Calculated properties

At the DFT (LDA) level, Cd3SeTe2 in P3m1 (at 6 GPa) shows an atomic volume of 28 A^3/atom.
According to DFT-PBEsol, Al2Nb in Fm-3m, no. 225 has an atomic volume of 20 A^3/atom.
According to LAK, a sheet of TiSn2Se6 (+3% uniaxial strain along a shortest lattice vector) has a calculated min. direct gap of 1.059 eV.
At the rSCAN level, K2NbO6Ta in P4/mmm, no. 123 (external pressure of 8 GPa) shows a calculated min. direct gap of 2.498 eV.
At the DFT-PBE level, a 2D sheet of InSe (in-plane strain: -0.5%, biaxial) shows a calculated min. direct gap of 1.608 eV.
At the DFT-PBE level, AlN3Sc2 in C2/m, no. 12 (uniaxial strain ∥ [100]: -4.5%) (remark: doubtful: the gap is so narrow that the bands may be inverted) shows a reciprocal of the direction-averaged inverse hole effective mass of 0.415 m_0.
At the DFT-PBE level, Al4As4GaSb in R3m, no. 160 (ε_biax = -2.4% in the (0001) plane, all other strains zero) shows an average nearest-neighbour interatomic distance of 2.473 Å, a shortest Sb–neighbor distance in the first coordination shell of 2.570 Å and a longest Sb–neighbour distance in the first coordination sphere of 2.652 Å.
According to DFT-PBE, Ag2SeBr6 in Fm-3m has a calculated VBM–CBM gap of 0.9 eV.